Simulation summary

compound, space group, theory, cell volume per atom [Å3/atom]
H5MgW3, R3m, r2SCAN, 8.6